{"formula": "surface step CHNH(ads) → CH(ads) + NH(ads) on Al/Ni-terminated NiAl(110) with a preadsorbed Al(CH3) coverage of 5.3 nm⁻²", "case": "0.94 nm² cell", "xc": "rev-vdW-DF2", "transition-state C–N bond length for the bond being broken [Å]": 1.91, "ν_imag of the transition state (magnitude, slab frozen) [cm⁻¹]": 485, "net charge on the adsorbate at the saddle point (Bader partitioning) [e]": -1.89, "ZPE correction to E_a,fwd [eV]": -0.08}
{"formula": "the reaction CH2NH2* → CH2* + NH2* on Al/Cu-terminated η2-CuAl(001) (axes b < c < a)", "xc": "rev-vdW-DF2", "transition-state C–N bond length for the bond being broken [Å]": 2.74, "ν_imag of the transition state (magnitude, slab frozen) [cm⁻¹]": 217, "net charge on the adsorbate at the saddle point (Bader partitioning) [e]": -1.39, "ZPE correction to E_a,fwd [eV]": -0.21}